Ti diffusion in the Mo bulk was studied in DFT (PBEsol) (remark: the same calculation in r2SCAN missed its lab check), where its migration energy of the Ti–vacancy pair on Mo sites equals 1.40 eV.